DFT results

When anti-Ruddlesden-Popper Ca4Sb2O in I4/mmm is calculated with an optimally tuned hybrid (PBE-based, with a spin-orbit correction), the calculated difference between the minimum direct gap and the fundamental gap with the optimally tuned hybrid functional is 0.31 eV.
We ran an optimally tuned hybrid (PBE-based, with a spin-orbit correction) on TlI in Cmcm and found that its calculated difference between the minimum direct gap and the fundamental gap with the optimally tuned hybrid functional is 0.11 eV.
We ran an optimally tuned hybrid (PBE-based, with a spin-orbit correction) on zinc hafnium nitride (ZnHfN2) in P3m1 and found that its calculated difference between the minimum direct gap and the fundamental gap with the optimally tuned hybrid functional is 0.33 eV.
We ran an optimally tuned hybrid (PBE-based, with a spin-orbit correction) on LiNbO3-type zinc metastannate in R3c and found that its calculated difference between the minimum direct gap and the fundamental gap with the optimally tuned hybrid functional is 0.00 eV.